With DFT-PBEsol, we obtain for the band of the bend of OH bonded to Hf and Si (mixed with the Si-O stretch of OH bonded to Si; bend of OH bonded to Si; the higher in wavenumber of 2 such; 2 modes per cell) at the reacting site before the step Hf-O-H* + SiCl4 → Hf-O-SiCl3* + HCl (earlier: HfCl4 binds at O-H and loses Cl as HCl, then H2O replaces the grafted group's Cl with OH, releasing HCl (three times)) on alpha-cristobalite SiO2 (101) surface carrying 4.9 × 10¹⁴ single silanols/cm² (in-plane cell area of 1.6 nm²) (remark: such values missed their lab check in r2SCAN+rVV10) an intensity-weighted ⟨ν̃_harm⟩ of 972 cm-1.

With rev-vdW-DF2, we obtain for the band of the C-N stretch of N bonded to C and Mo (mixed with the rock of CH3 bonded to C; skeletal bend at C bonded to three C and N; the 2nd highest in wavenumber of 3 such; one mode per cell) at the reacting site after the step Si-H* + Mo(NtBu)2(NMe2)2 → Si-Mo(NtBu)2(NMe2)* + HNMe2 on H–Si(100)(2×1) with one Si–H bond per dimer atom (in-plane cell area of 1.2 nm²) (remark: the product may have lower forms) an ω_harm of 1178 cm-1.

With rev-vdW-DF2, we obtain for the band of the antisymmetric deformation of CH3 bonded to three Ru (2 modes per cell) at the reacting site before the step Me* → CH2* + H* (earlier: Me is adsorbed alone) on bare Ru(0001) (1.0 nm² cell) (remark: such values missed their lab check in r2SCAN+rVV10) an intensity-weighted ⟨ν̃_harm⟩ of 1276 cm-1.

With rev-vdW-DF2, we obtain for the band of the symmetric N-H stretch of NH2 bonded to Hf and N (one mode per cell) at the reacting site after the step N-HfCl3* + N2H4 → N-HfCl2(NHNH2)* + HCl (earlier: HfCl4 binds at N-H and loses Cl as HCl) on β-Si3N4(0001) with 6.0 NH2/nm² and 6.0 NH/nm² (in-plane cell area of 1.5 nm²) (remark: such values missed their lab check in r2SCAN+rVV10; the product may have lower forms) an ω_harm of 3289 cm-1.